First-principles data

When a substrate-free ultrathin film of anatase-type TiO₂ (parent space group I41/amd, (001) orientation, 6 cation layers) (8 adsorbed H₂O per face in a 2×2 cell (57 Å²)) is calculated with r2SCAN+rVV10 (remark: not checked against measurements), the surface stress σ_s parallel to the 7.55 Å side of the cell (+ tensile, − compressive) is 1.67 N/m, the tension-positive surface stress at right angles to the cell's 7.55 Å side is -0.51 N/m and the unsigned shear surface stress along the cell's 7.55 Å side is 0.00 N/m.
When the gas-phase reaction Te(iPr)2 → Te(iPr) + iPr is calculated with a collision-limit estimate on ωB97M-V//PBE0-D3(BJ) (remark: not checked against measurements), the log10 of the upper limit to the high-pressure-limit rate constant (s⁻¹) at 200 °C is -1.8, the log10 of the upper limit to the high-pressure-limit rate constant (s⁻¹) at 300 °C is 2.1 and the log10 of the upper limit to the high-pressure-limit rate constant (s⁻¹) at 400 °C is 4.8.
We ran HSE06 on r2SCAN geometries on an O atom (bonded to 3 In and 1 Zn; 3.13 Å from the defect) at an O vacancy (charge +2; the missing O was bonded to 1 In, 1 Ga and 2 Zn; nearest metals Ga at 1.9 Å, In at 2.1 Å, Zn at 2.5 Å, Zn at 2.5 Å and In at 3.7 Å) in amorphous phase of InGaZnO₄ (3 K/ps quench) (remark: such values missed their lab check; a learned potential made the glass) and found that its oxygen-17 quadrupolar coupling C_Q is 1.57 MHz.
When hcp Ru(10-10) roughened by 0.75 monolayer of its own atoms on random lattice sites (mean of 2 samples, cut with its top layer 0.78 Å above the next, 92 Å² surface cell) is calculated with DFT (r2SCAN) (remark: not checked against measurements), the k∥-conserving fraction of electron reflection is 0.36 and the share of reflected electrons that change band is 0.57.
We ran r2SCAN+rVV10 on one K atom on suspended single-layer h-BN with a 21.8° tilt GB made of 5-7 rings, B-B bonded (relaxed adsorption geometry, approach from above) and found that its K Bader charge is 0.66 e, its Hirshfeld magnetic moment of K is 0.31 μ_B, its total magnetic moment is 1 μ_B, its shortest K-N distance is 2.93 angstrom and its shortest K-B distance is 3.11 angstrom.
When a Ga atom (neighbours O at 1.84, 1.86, 1.99, 2.01 and 2.11 Å; nearest metal Ga at 2.83 Å; 3.4 Å from the defect) at interstitial H (charge +1; as a hydroxyl; nearest metals Ga at 2.4 Å, Ga at 2.6 Å, Ga at 2.6 Å, Ga at 2.8 Å and Ga at 3.4 Å) in a-Ga-Zn-O (cation ratio Ga:Zn = 5:1) is calculated with LAK ΔSCF on r2SCAN geometries (remark: not checked against measurements; a learned potential made the glass; includes a lasting rearrangement of the glass; without the cell's charged background, about 0.2 eV higher per unit of positive charge), the Ga 2p chemical shift in binding energy, referenced to the average of all Ga sites in the defect-free film is 0.00 eV.
We ran HSE06-D3(BJ)//r2SCAN+rVV10 with a ωB97M-V cluster correction on the reaction N-H* + SiHCl3 → N-SiCl3* + H2 (first ligand exchange) on β-Si3N4(0001) with 6.0 NH2 and 6.0 NH per nm² (1.50 nm² cell) (remark: r2SCAN+rVV10 missed its lab check on barriers) and found that its forward barrier from the adsorbed state is 1.48 eV, its relative energy of the TS (separated reactants = 0) is 0.76 eV, its E_a,rev (from adsorbed products) is 2.00 eV and its overall activation energy (maximum energy increase from any state to any later state, including desorption) is 1.48 eV.
We ran RPBE on a single adatom of Mo on the Cu(111) substrate capped with one pseudomorphic Rh layer (remark: not checked against measurements; the added element's arrangement is assumed) and found that its lowest hopping diffusion barrier is 0.326 eV.
When H loss from CH₃NH* to give CH₃N* and H* on the Si-terminated (101̄1) facet of hexagonal-phase MoSi₂ is calculated with harmonic transition-state theory on optB88-vdW//rev-vdW-DF2 (remark: the same calculation in rev-vdW-DF2 missed its lab check on barriers), the log10(k_1/s⁻¹), forward step, T = 200 °C is 2.4, the log10(k_1/s⁻¹), forward step, T = 300 °C is 4.3, the log10(k_1/s⁻¹), forward step, T = 400 °C is 5.7 and the log10 k_b (s⁻¹ per site, unit coverages) at 300 °C is 3.4.
When a C atom (in C2H5Zn; bonded to 3 H and C) of reacted ZnEt2 (split into C2H5Zn (on O) and C2H5 (on Al)) on a-Al₂O₃ with OH coverage of 7.2 nm⁻² (surface coverage 0.45 nm⁻²) is calculated with HSE06 ΔSCF on r2SCAN+rVV10 geometries (remark: its lab check passed, but had no case like this; one small patch, and a learned potential made the glass; the surface is metastable, as it has a lower form; other products may be lower), the C 1s binding energy (referenced to the vacuum level of the adsorbate-free surface, calibrated to one measured line) is 289.51 eV.
We ran rev-vdW-DF2 on cyclo[C(CH2CH3)(SiCl)CHCHCHCH] adsorbed on Ni-terminated δ-Ni2Si(100) (axes b < a < c) and found that its closest Si(ads)–Ni(surf) contact is 2.31 angstrom, its minimum Si-Si bond length between adsorbate and surface is 2.65 angstrom, its closest C(ads)–Ni(surf) contact is 2.07 angstrom, its length of the longest C-C bond within the adsorbed species is 1.55 angstrom, its length of the C–Si bond in the adsorbed state is 1.95 angstrom and its length of the Si–Cl bond in the adsorbed state is 2.15 angstrom.
We ran scalar-relativistic CCSD(T) on a single gas-phase pair of neutral Rb and Y atoms (lowest electronic state found, relative to the separated-atom limit) (remark: not checked against measurements) and found that its interaction energy at a separation of 0.3 Å is 9124.6 eV, its interaction energy at a separation of 0.5 Å is 2265.8 eV, its interaction energy at a separation of 0.6 Å is 1220.0 eV, its interaction energy at a separation of 0.7 Å is 721.4 eV, its interaction energy at a separation of 0.8 Å is 459.2 eV and its interaction energy at a separation of 0.9 Å is 304.7 eV.
When an N atom (bonded to 6 Ta at 1.98 to 2.79 Å; 1.6 Å into the electrode from the electrode's outer plane) in a stack of amorphous SiO₂ capacitor with TaN(001) electrodes and 4.0 excess O atoms per nm² is calculated with LAK ΔSCF on r2SCAN geometries (remark: atoms' shifts narrowly missed their lab check; one small model of the interface), the N 1s binding energy relative to the Fermi level, calibrated to one measured line is 397.49 eV and the ΔBE (N 1s, vs. electrode-interior mean) is -0.51 eV.
When a surface Mo atom (bonded to O and 10 Mo, and to O of the adsorbate; 1.1 Å below the adsorbate-free surface's top heavy atom; one of 2 alike) beside intact adsorbed OH on Mo(110) slab with a p(2×1) array of O adatoms in threefold-coordinated hollows (½ monolayer) (surface coverage 0.89 nm⁻²) is calculated with r2SCAN ΔSCF on r2SCAN+rVV10 geometries, the Mo 3d5/2 binding energy (referenced to the Fermi level, calibrated to one measured line) is 228.14 eV, the ΔE_B(Mo 3d5/2) relative to the substrate line is 0.25 eV, the Mo 3d5/2 initial-state shift vs. the substrate line is 0.39 eV and the relaxation contribution to the Mo 3d5/2 chemical shift with respect to the substrate peak is -0.14 eV.
We ran ωB97M-V//r2SCAN+rVV10 on the reaction O-H* + HfCp2Me2 → O-Hf(C5H5)Me2* + CpH (HfCp2Me2 = bis(cyclopentadienyl)dimethylhafnium) at a full inhibitor layer of aniline (bound by aniline + OH* → C6H6N* + H2O; 4.2 per nm²) on amorphous HfO₂ with 6.7×10¹⁴ OH/cm² (1.19 nm² supercell) (remark: not checked against measurements; from a constrained structure, not a true saddle; one patch of a glass that a learned potential made) and found that its E_TS − E(separated reactants) is 5.03 eV, its activation energy E_a referenced to the adsorbed state is 5.84 eV and its shift of the transition-state energy by the inhibitor, inhibited less uninhibited surface, each at its best site is 4.99 eV.
We ran DLPNO-CCSD(T)/CBS//B3LYP-D4 plus ωB97M-V/SMD solvation on water-induced Si–O bond scission in aqueous Si(OSiH₃)₂(OH)-OSiH₃ (a molecular model of SiO₂) (in neat water with 3 additional explicit waters, associative route) (remark: this method missed its lab check) and found that its reactant-complex free energy at 25 °C, referenced to the free reactants is 22.3 kJ mol⁻¹, its ΔG_TS1 relative to the sum of the isolated reactants (Si–O bond making, T = 25 °C) is 59.8 kJ mol⁻¹, its Gibbs free energy at 25 °C of adduct intermediate Int1 referenced to the infinitely separated reactants is 59.9 kJ mol⁻¹, its Gibbs free energy of the second intermediate (adduct) relative to the separated reactants at 25 °C is 94.1 kJ mol⁻¹, its Gibbs free energy of the third intermediate (adduct) relative to the separated reactants at 25 °C is 78.2 kJ mol⁻¹ and its ΔG_TS4 relative to the sum of the isolated reactants (Si-O scission, T = 25 °C) is 82.0 kJ mol⁻¹.
We ran ωB97M-V/SMD//B3LYP-D4 on the aqueous cleavage of the Si-O bond of SiF3-OSi(OH)3 (a cluster model of SiO2) by NH3 (3 further explicit waters, etchant at 1 mol/L, associative path) (remark: this method missed its lab check) and found that its relative electronic energy of intermediate 3 (adduct, separated reactants as zero) is -76.8 kJ mol⁻¹, its E_el(TS4, H transfer) − E_el(separated reactants) is -76.4 kJ mol⁻¹, its electronic energy of the adduct formed as the fourth intermediate, taking the reactants at infinite separation as zero is -79.2 kJ mol⁻¹, its ΔE_elec of TS5 (Si-O bond rupture) relative to infinitely separated reactants is -71.5 kJ mol⁻¹ and its ΔE_elec of the product complex vs. separated reactants is -82.1 kJ mol⁻¹.
When CH₂F₂ adsorbed on the amorphous SiO₂ surface carrying 4.1 OH per square nanometre (undissociated, 0.69 molecules/nm²) is calculated with r2SCAN+rVV10 (remark: one small patch, and a learned potential made the glass; the surface is metastable, as it has a lower form), the shortest H-bond distance r(H···F), surface O-H donor is 2.00 angstrom, the largest change in C-F bond length on adsorption is 0.013 angstrom and the largest change in C-H bond length on adsorption is -0.003 angstrom.
We ran LDA on r2SCAN+rVV10 geometries on a short-circuited Pt(111)/wurtzite Al₀.₆₇Sc₀.₃₃N(0001)/Pt(111) capacitor (8 cation planes thick, ordered alloy with zigzag chains of the rarer cation, at -2% biaxial strain, fcc Pt strained to fit the film, abrupt single-domain model) (remark: not checked against measurements) and found that its normal component of the electric field within the film (negative if directed against the polarisation) is 2.0 MV/cm.
When rutile TiO2 with 2 Sc for Ti and 2 F for O in 8 formula units (lowest arrangement found, stress-free, space group P1, the ideal rutile cell's axes a ≤ b) is calculated with DFT (LDA) (remark: not checked against measurements; the cell is polar, so this may be a frozen ferroelectric's response; undoped rutile TiO2 comes out much too soft; includes local shifts around the defects), the P_ionic from formal oxidation states is 15.6 μC cm⁻².
When the H-Zn pair (Hᵢ–Zn_Si) in diamond cubic Si (Fd3̄m) (charge 0, spin 1/2, about C1 symmetry, nucleus: Si with 3 Si at 2.32 to 2.36 Å and 1 Zn at 2.37 Å, 4.0 Å from the atom with the most spin) is calculated with r2SCAN on HSE06 geometries (remark: probably depends on the cell's size; the isotropic part lacks core polarization), the isotropic hyperfine interaction with the ²⁹Si nucleus is -33.7 MHz and the ²⁹Si dipolar hyperfine coupling T (A∥ = a_iso + 2T) is -14.5 MHz.
When dissociative electron attachment to gas-phase CoOCl yielding CoO⁻ + Cl is calculated with PBE0-D3(BJ)//ωB97X-D3(BJ) (remark: not checked against measurements; a ground state's spin is unsure), the thermochemical threshold at 0 K is 2.56 eV.
We ran HSE06 on r2SCAN geometries on a Ga atom (bonded to 4 O; 3.88 Å from the defect) at interstitial H (charge -1; as a hydroxyl; nearest metals Ga at 2.3 Å, Zn at 2.4 Å, Zn at 2.7 Å, Zn at 2.8 Å and In at 3.0 Å) in a-InGaZnO (In:Ga:Zn = 1:3:6) (remark: such values missed their lab check; a learned potential made the glass; metals trap two of the electrons, and in HSE06 such forms are almost never as stable as charge +1) and found that its ⁷¹Ga C_Q is 25.7 MHz.
We ran hybrid DFT (HSE06) on near-interfacial V_O defect with one H atom added, a-Al₂O₃ on a-InGaZnO₄ (z = 6.6 Å into amorphous InGaZnO₄, with z = 0 at interface 2) (remark: one site in one model; one charge is only metastable; the glass itself may hold the carrier; the passivant doesn't stay bonded at the defect; includes a wider rearrangement of the stack; this method missed its lab check) and found that its E(+3/+2) − E_V, with E_V of amorphous InGaZnO₄ is 3.59 eV.
When the gas-phase dissociation MgCl(OEt)⁺ → Mg(OEt)⁺ + Cl is calculated with ωB97M-V//ωB97X-D3(BJ) (remark: not checked against measurements), the ΔE of dissociation at 0 K is 2.82 eV.
When dissociative electron attachment to gas-phase Ge(O)H₂ yielding Ge(O)H⁻ + H is calculated with PBE0-D3(BJ)//ωB97X-D3(BJ) (remark: not checked against measurements), the thermochemical threshold at 0 K is 0.70 eV.
When the (112̄0)-oriented 180° domain wall in Al₀.₉₁₇La₀.₀₈₃N with the wurtzite structure (armchair inversion domain boundary, single random configuration of 240 sites) is calculated with r2SCAN+rVV10, the lattice parameter a of a single domain is 3.172 angstrom and the lattice parameter c of a single domain is 5.089 angstrom.
We ran CCSD(T)//ωB97X-D3(BJ) on the gas-phase ion-pair dissociation e⁻ + CFClBr₂ → CClBr₂⁺ + F⁻ + e⁻ (remark: not checked against measurements) and found that its thermochemical threshold at 0 K is 8.99 eV.
When Ga on the In site in bixbyite In₂O₃ (charge +1, spin 1/2, on the In site with 6 O at a mean 2.18 Å, about C1 symmetry, nucleus: O with 4 In at 2.12 to 2.32 Å, 2.69 Å from the atom with the most spin) is calculated with hybrid DFT (HSE06), the ¹⁷O Fermi contact term is -15.3 MHz, the anisotropic part b of the ¹⁷O hyperfine interaction (A∥ = a_iso + 2b) is -21.6 MHz, the e²qQ/h for ¹⁷O is -2.30 MHz, the asymmetry parameter of the electric-field-gradient (EFG) tensor is 0.20, the net spin within the atom's Voronoi cell is 0.124 electrons and the site-projected net spin of s character (PAW sphere) is 0.003 electrons.
When the gas-phase dissociation InMe2(iPr)⁻ → InMe2⁻ + iPr is calculated with ωB97M-V//ωB97X-D3(BJ) (remark: not checked against measurements), the ΔE of dissociation at 0 K is 1.38 eV.
We ran scalar-relativistic r2SCAN on a single gas-phase pair of neutral Ne and In atoms (energies in the center-of-mass system, collision at zero impact parameter, lowest state found) (remark: not checked against measurements) and found that its minimum interatomic separation R_min in a collision at 1 eV is 2.064 angstrom, its minimum interatomic separation R_min in a collision at 3 eV is 1.776 angstrom, its minimum interatomic separation R_min in a collision at 10 eV is 1.483 angstrom, its minimum interatomic separation R_min in a collision at 30 eV is 1.236 angstrom, its minimum interatomic separation R_min in a collision at 100 eV is 0.971 angstrom and its minimum interatomic separation R_min in a collision at 300 eV is 0.719 angstrom.
We ran HSE06 on r2SCAN+rVV10 geometries on antipolar Pbca-ZrO₂ with 9.38% of the host cations replaced by cobalt and 4.69% of the oxygen sites left vacant to compensate (no applied stress, one SQS realization with cell contents Zr₂₉Co₃O₆₁) (remark: not checked against measurements) and found that its computed band gap E_g (counting any defect levels) is 4.0 eV.